With DFT (r2SCAN), we obtain for Zn in solid solution in ZrC (space group Fm-3m, no. 225) (rich limits from the elemental reference phases or the onset of spontaneous vacancy formation, neglecting secondary compound phases) (remark: this method missed its lab check; this route is in doubt) an equilibrium activation energy of diffusion by Zr vacancies, from its most stable site (Zr-rich) of 12.11 eV and an equilibrium activation energy of diffusion by Zr vacancies, from its most stable site (C-rich) of 8.67 eV.